Calculated properties

With PBEsol+SOC, we obtain for WNi$_{4}$ [I4/mmm] (cell parameters taken from WRh$_{4}$) a theoretical E$_{g}$ of 0.00 eV. With HSE06, we obtain for IrRh$_{2}$ [I4/mmm] a theoretical E$_{g}$ of 0.00 eV. With HSE06+D3(BJ), we obtain for CCl2F2 [Fdd2] (at 3 GPa) a theoretical E$_{g}$ of 7.31 eV. With mTASK, we obtain for RbZnSb [F-43m] a theoretical E$_{g}$ of 0.00 eV.